{"formula": "Nb₃Al₂ (100) surface", "sg": "#127", "case": "17.4-Å-thick slab", "xc": "GGA-PBEsol", "average DOS within approximately ±0.2 eV of the Fermi level [states/eV per atom]": 0.636}
{"formula": "HfPdNiAl (112̄0) surface", "sg": "#187", "case": "4.1-Å-thick slab", "xc": "HSE06", "average DOS within approximately ±0.2 eV of the Fermi level [states/eV per atom]": 0.574}
{"formula": "D022-TiNi₃", "xc": "GGA-PBEsol", "average DOS within approximately ±0.2 eV of the Fermi level [states/eV per atom]": 0.804, "Fermi velocity averaged over the Fermi surface [10⁵ m/s]": 2.144}
{"formula": "PdAgF₄", "case": "(100) film, ~11 Å slab cut parallel to {110} of the tetragonal parent structure, with Cl occupying the outermost F sites", "xc": "HSE06", "average DOS within approximately ±0.2 eV of the Fermi level [states/eV per atom]": 0.320}